Compound & Space group & Case & Method & Remark & Engineering tensile strain at the peak stress [%] \\
\hline
W$_5$Si$_3$ (tungsten silicide) & #140 & W5Si3-type structure, in tension along [001], other stresses relaxed & PBEsol & not checked against measurements; in r2SCAN an instability sets in before the peak & 37.5 \\
Mo$_2$C (molybdenum carbide) & #60 & ζ-Fe2N-type structure, axes a < c < b, in tension along [001], other stresses relaxed & r2SCAN & not checked against measurements; in r2SCAN an instability sets in before the peak & 20 \\
HfO2 & Pca21 & polar orthorhombic structure, axes b < c < a, in tension along [100], other stresses relaxed & r2SCAN & not checked against measurements; the functionals may not fail in the same way & 4.4 \\